Computed values

Within r2SCAN meta-GGA, a Ga atom (neighbours O at 1.86, 1.89, 1.89 and 1.92 Å; H at 1.80 Å; nearest metal Zn at 2.97 Å; 1.8 Å from the defect) at interstitial H (charge -1; as H on metal; nearest metals Ga at 1.8 Å, Zn at 1.8 Å, Zn at 2.0 Å, Ga at 2.7 Å and In at 3.5 Å) in amorphous InGaZnO4 quenched at 270 K/ps (remark: such values missed their lab check; a learned potential made the glass; usually not the lowest form at this charge) is found to have a C_Q (e²qQ/h) of ⁷¹Ga of 7.8 MHz and a quadrupole asymmetry parameter η of 0.49.